Cs2Cu6S2TeSe (#8) / PET-OMAD-S (machine-learned potential) / mean atomic volume 28.4 Å3/atom
ZrTiMoPd (#216), neutral titanium monovacancy (V(Ti)), 32 atoms/cell / DFT-PBEsol / density of states within about 0.4 eV of the Fermi energy 0.698 states/eV per atom
MnFe2Ni4Ga (#38) / hybrid DFT (HSE06) / density of states within about 0.4 eV of the Fermi energy 0.318 states/eV per atom / DOS spin polarization near E_F -27.30 % / largest atomic spin magnetic moment 3.944 Bohr magnetons
LiFeO3 (#1), cobalt-for-iron substitution (Co(Fe)) (site 2 of 2), site fraction 1/6 / hybrid DFT (HSE06) (remark: not the ground state; doubtful: it includes the strain energy of another functional's geometry) / substitution energy E_sub 1.54 eV
AuCu4 (#139) / DFT (r2SCAN) / enthalpy of formation 0.00 eV per atom
Sc8C3O (#166), zirconium-for-scandium substitution (Zr(Sc)) (next to 3 C), site fraction 1/16 / DFT-PBEsol / density of states within about 0.4 eV of the Fermi energy 0.711 states/eV per atom
GaAl4As2Sb3 (R3m), Zn substituting for Ga, 25% Zn / DFT-PBEsol (remark: doubtful: the moment doesn't fit the electron count, so bands are partly filled on this k-mesh) / net μ_spin per cell 0.513 Bohr magnetons / largest atomic spin magnetic moment 0.044 Bohr magnetons
MgV4AlC2 (#187) / hybrid DFT (HSE06) / density of states within about 0.2 eV of the Fermi energy 0.450 states/eV per atom
HfTaN (#129), (100)-oriented surface, 8.2 Å slab / DFT (r2SCAN) / γ_surf 2.62 J/m2
CsFe2SbP (#63) / DFT-PBEsol / enthalpy of formation -0.26 eV per atom
Ru4Co3Au2 (#42) / DFT-PBEsol (remark: not the ground state) / theoretical density 13.58 g/cm3 / ⟨d_NN⟩ 2.512 Å / lattice parameter a 3.726 Å / unit cell dimension b 11.39 Å / cell parameter along the c axis 11.23 Å / Au–neighbour distance averaged over the 12 closest atoms 2.722 Å
CaCu8Zn4 (#12), indium-for-zinc substitution (In(Zn)), site fraction 1/8 / hybrid DFT (HSE06) / substitution energy E_sub 0.32 eV
Ba2SrRuO6 (#87), phosphorus-for-oxygen substitution (P(O)) (6-fold site), site fraction 1/24 / DFT-PBEsol (remark: not the ground state) / density of states within about 0.4 eV of the Fermi energy 0.423 states/eV per atom / DOS spin polarization near E_F 51.20 % / net μ_spin per cell 6.616 Bohr magnetons / largest atomic spin magnetic moment 1.054 Bohr magnetons
HfMoS2Te2 (#8) / rev-vdW-DF2 / lattice parameter a 6.033 Å / unit cell dimension b 3.497 Å / cell parameter along the c axis 13.24 Å / theoretical density 7.056 g/cm3 / ⟨d_NN⟩ 2.594 Å / Mo–neighbour distance averaged over the 6 closest atoms 2.607 Å
In2Sn7 (#162), (10-11)-oriented surface, 8.5 Å slab / HSE12s+SOC / computed bandgap energy 0.00 eV
Rb2CdPb (#63), bismuth-for-lead substitution (Bi(Pb)), site fraction 1/8 / r²SCAN+rVV10 (remark: doubtful) / substitution energy E_sub -0.54 eV